Simulation summary

Q: What does DFT (PBEsol) give for ordered Ti2IrSi1.5Ge0.5 [Immm, orthorhombic]?
A: The density of states within about 0.4 eV of the Fermi level is 0.562 states/eV per atom and the energy relative to the Amm2 order is -1.007 meV/atom.

Q: What does DFT (PBEsol) give for CoNi3 [I4/mmm, tetragonal]?
A: The magnetic moment is 0.9 μB per atom.
In the lab, Co0.25Ni0.75 (alloy, fcc, Fm-3m) shows a saturation moment per atom of 0.876 μB (298 K).